Calculated properties

## TiN(001)–amorphous HfO2–TiN(001) junction, O atom (bonded to 1 Al at 1.84 Å and 2 Hf at 2.01 to 2.15 Å; bonded to the added Al; 4.4 Å into the amorphous HfO2 from the electrode's outer plane) at Al on N's site (2.6 Å into the amorphous HfO2 from the electrode's outer plane) in a stack
PBEsol ΔSCF on r2SCAN geometries results
remark: atoms' shifts narrowly missed their lab check; one small model of the interface; the stack has a lower, rebuilt form; includes a wider rearrangement of the stack; atoms move off their sites; the shift's zero is unsure by a few tenths of an eV
ΔE_B(O 1s) relative to the mean E_B 3 to 5.5 Å from the metal in amorphous HfO2 without the defect: 0.55 eV
O 1s core-level shift in the initial-state approximation, referenced to the average over sites 3–5.5 Å from the metal in defect-free a-HfO2: 0.26 eV
core-hole screening contribution to the O 1s binding energy shift, referenced to the average over sites 3–5.5 Å from the metal in defect-free a-HfO2: 0.29 eV

## surface-hydroxylated (0001) α-Al2O3 (areal density of bridging OH = 15.3 nm⁻²), O atom (in C10H14IrO4; bonded to C and Ir; O-C 1.28 Å, O-Ir 1.99 Å; one of 2 alike) of the adsorbed product of the step O-H* + Ir(acac)3 → O-Ir(acac)2* + Hacac, coverage 0.73 per nm²
r2SCAN ΔSCF on r2SCAN+rVV10 geometries results
remark: not checked against measurements; the product may have lower forms
core-level O 1s binding-energy shift (relative to O bonded to C and Ir in gaseous Ir(acac)3): -0.56 eV
initial-state part of the O 1s shift (relative to O bonded to C and Ir in gaseous Ir(acac)3): 0.13 eV
final-state (screening) part of the O 1s shift (relative to O bonded to C and Ir in gaseous Ir(acac)3): -0.69 eV

## clean NiSi(010) surface (indexed in Pnma with b as the shortest axis), O atom (bonded to C, and to Si of the surface) of intact adsorbed EtCOOH, coverage 0.89 per nm²
RPBE ΔSCF on r2SCAN+rVV10 geometries results
remark: not checked against measurements; the thin slab distorts; the surface is metastable, as it has a lower form; at best metastable, as a reacted form is lower; a bond of the surface opens
core-level O 1s binding-energy shift (relative to O bonded to C in gaseous EtCOOH, after adding the adsorbate-free surface's work function): -2.07 eV

## monoclinic gallium oxide, point defect Hf(Ga), charge +1, on the Ga site with 6 O at 1.94 to 2.07 Å, atom: O with 2 Ga at 1.86 to 1.99 Å and 1 Hf at 2.01 Å, 2.0 Å from the defect
r2SCAN ΔSCF results
remark: such values missed their lab check
O 1s core-level shift relative to the same site in the perfect crystal: 0.66 eV
O 1s binding energy minus its site-averaged value in the defect-free lattice: 0.44 eV
initial-state O 1s binding-energy shift with respect to the corresponding site in the pristine crystal: 0.66 eV
core-hole screening component of the oxygen 1s XPS chemical shift vs. the same crystallographic site in the defect-free crystal: 0.00 eV

## amorphous In-Ga-Zn-O (In:Ga:Zn = 5:1:6), O atom (neighbours Zn at 1.90 Å (which has 4 O), Zn at 1.91 Å (4 O), Zn at 1.98 Å (4 O)), defect-free, quenched sample 3
LAK ΔSCF on r2SCAN geometries results
remark: not checked against measurements; a learned potential made the glass
oxygen 1s core-level binding energy minus its mean value in the film without defects: 0.15 eV

## bare amorphous InGaZnO4 substrate, O atom (bonded to C; one of 5 alike) of intact adsorbed Mo(CO)6, coverage 0.86 per nm²
PBEsol ΔSCF on r2SCAN+rVV10 geometries results
remark: not checked against measurements; one small patch, and a learned potential made the glass
core-level O 1s binding-energy shift (relative to O bonded to C in gaseous hexacarbonylmolybdenum): -0.24 eV

## ordered Hf0.5Zr0.5O2 in Pc, point defect Sb(Hf), polar orthorhombic phase, Hf and Zr in alternate (001) planes, charge -1, atom: O with 2 Zr at 2.12 to 2.16 Å, 1 Hf at 2.20 Å and 1 Sb at 2.32 Å, 2.3 Å from the defect
HSE06 ΔSCF on r2SCAN geometries results
remark: such values missed their lab check
O 1s core-level shift relative to the same site in the perfect crystal: -0.58 eV
O 1s binding energy minus its site-averaged value in the defect-free lattice: -0.34 eV

## MIM structure with a monoclinic ZrO2(010) dielectric, TiN(001) electrodes and 5.5 × 10¹⁴ cm⁻² of excess O, O atom (bonded to 1 Ti at 1.98 Å and 2 Zr at 2.08 to 2.17 Å; 0.9 Å from the defect's centre; 2.0 Å into the monoclinic ZrO2(010) from the electrode's outer plane) at an O vacancy (2.0 Å into the monoclinic ZrO2(010) from the electrode's outer plane) in a stack
LAK ΔSCF on r2SCAN geometries results
remark: atoms' shifts narrowly missed their lab check; one small model of the interface; includes a wider rearrangement of the stack; atoms move off their sites; the defect has rebonded away from its first site; the shift's zero is unsure by a few tenths of an eV
O 1s XPS chemical shift relative to the average binding energy 3–5.5 Å from the metal electrode in defect-free monoclinic ZrO2(010): -0.16 eV

## alpha-quartz SiO2 in P3221, Ga on Si's site, charge -1, atom: O with 1 Si at 1.58 Å and 1 Ga at 1.82 Å, 1.8 Å from the defect
HSE06 ΔSCF on r2SCAN geometries results
remark: such values missed their lab check
O 1s binding energy shift with respect to the pristine bulk: -2.35 eV

## Al2O3 on (0001) GaN, O atom (bonded to 3 Al at 1.74 to 1.88 Å; 2.7 Å from the defect's centre; 2.9 Å into the amorphous Al2O3 from the interface at the Ga face (0001) of GaN) at an O vacancy (charge 0; 4.8 Å into the amorphous Al2O3 from the interface at the Ga face (0001) of GaN) in a stack
HSE06 ΔSCF results
remark: atoms' shifts narrowly missed their lab check; one small model of the interface; the glass has partly ordered
O 1s BE shift vs. the same atom without the defect: -0.28 eV

## La2O3(0001) (hexagonal phase, clean surface), surface O atom (bonded to 3 La, and to Hf of the adsorbate; 0.5 Å above the adsorbate-free surface's top heavy atom) beside the adsorbed product of the step Hf(NMe2)4 → Hf(NMe2)3* + NMe2*, coverage 0.83 per nm²
r2SCAN ΔSCF on r2SCAN+rVV10 geometries results
remark: its lab check passed, but had no case like this; the substrate's O line converged slowly; the product may have lower forms; a little less sure, as it converged slowly
binding energy offset of the oxygen 1s photoemission peak from the substrate's own peak: 0.26 eV
screening component of the substrate-referenced oxygen 1s binding-energy shift: 0.16 eV

## Hf0.5Zr0.5O2 (orthorhombic, (100) orientation) on SiO2 (amorphous), O atom (bonded to 1 Si at 1.60 Å and 1 Zr at 2.06 Å with an angle of 103°; 2.6 Å from the defect's centre; 0.9 Å into the amorphous SiO2 from the interface) at interstitial H (charge -1; 1.1 Å into the orthorhombic Hf0.5Zr0.5O2 from the interface) in a stack
HSE06 ΔSCF results
remark: atoms' shifts narrowly missed their lab check; one small model of the interface; the alloy is an ordered stand-in; includes this model's interface dipole
core-level O 1s binding-energy shift (relative to the mean line inside the orthorhombic Hf0.5Zr0.5O2 without the defect): -0.69 eV